{"compound": "Al1 Mo3", "space_group": "Pm-3n", "system": "platinum incorporated on the molybdenum sublattice (PtMo)", "method": "DFT (r2SCAN)", "Pt Bader charge [e]": -1.93, "μ(Pt) [μ_B]": 0, "trace of the relaxation volume tensor [Å^3]": 0.8, "minimum Pt-Mo distance [Å]": 2.57, "minimum Pt-Al distance [Å]": 2.74}